Calculations on the reaction O-H* + ZnMe2 → O-ZnMe* + CH4 (first ligand exchange) on α-cristobalite SiO2(101) at a hydroxyl coverage of 4.9 nm⁻² (one OH per silanol Si) (calculated in a cell of 1.63 square nanometers) with HSE06-D3(BJ)//r2SCAN+rVV10 with a ωB97M-V cluster correction (remark: r2SCAN+rVV10 missed its lab check on barriers) yield a reaction barrier with respect to the adsorbed initial state of 0.74 eV, a transition-state energy relative to the separated reactants of 0.18 eV, a reverse barrier from the adsorbed products of 1.66 eV and an overall E_a (max. rise from any state to a later state, incl. desorption) of 0.74 eV. With HSE06-D3(BJ)//r2SCAN+rVV10 with a ωB97M-V cluster correction, we obtain for the etch step (*Ge)(*GeH)2Ge(OH) + H2O(g) + NH3(g) → (*Ge)(*GeH)Ge(OH)2 + *GeH2 + NH3(g) (H2O breaking the Ge-Ge chain bond, with NH3 as the proton's relay) on H/Ge(110) at a coverage of one H on every top-layer Ge atom (computational cell spanning 1.36 nm² in the surface plane) (remark: r2SCAN+rVV10 missed its lab check on barriers) an activation energy E_a with respect to the adsorbed reactant state of 2.16 eV, a transition-state energy relative to the separated reactants of 1.39 eV and a reverse barrier from the adsorbed products of 0.67 eV. Calculations on the etch step F2(g) → F (on the site's neighbour Si) + F (on the site's neighbour Si), with the surface's Si-Si and As-Si parted (the first reaction of F2 near the Si-Si back bond of (*Si)2(*SiH)SiH; doped with As; As in place of a subsurface Si, two bonds from the site) on Si(100)(2×1) with two H atoms per dimer (one on each Si) (computational cell spanning 1.18 nm² in the surface plane) with r2SCAN+rVV10 (remark: this method missed its lab check on barriers; another bond may react more easily; for very heavy doping, and the dopant's effect is uncertain by about 0.1 eV; no saddle was found) yield an E_a from the start of the path of 0.00 eV.